Q: What does rev-vdW-DF2//r²SCAN+rVV10 give for the reaction O-AlMe2* + Me2NNH2 → O-AlMe(NHNMe2)* + CH4 (co-reactant's ligand exchange; following O-H* + AlMe3 → O-AlMe2* + CH4; the grafted Al is bonded to one O and one OH of the surface) on α-cristobalite SiO₂(101) surface with 4.9 single silanol groups/nm² (periodic cell with a 1.63 nm² cross section) (remark: r2SCAN+rVV10 missed its lab check on barriers)?
A: The activation barrier (from the adsorbed state) is 0.72 eV, the transition-state energy (relative to the separated reactants) is -0.42 eV and the reverse barrier (from the adsorbed products) is 0.55 eV.